TASK on r2SCAN geometries gives ZnTe (F-43m) with Cu replacing 3.12% of the Zn atoms (5.6×10²⁰ cm⁻³) (periodic array of neutral dopants, at the undoped r2SCAN+rVV10 lattice, no spin-orbit coupling) (remark: not checked against measurements) a mean energy of the majority-spin Cu d level in the valence band above the valence band edge of -0.47 eV, a bottom of the majority-spin Cu d level in the valence band (above the valence band edge) of -0.71 eV, an E_top of the majority-spin Cu d valence-band level, E − E_VBM of -0.26 eV, a filling of the valence-band majority-spin Cu d level of 100 % and a share on Cu of the majority-spin Cu d level in the valence band of 31 %.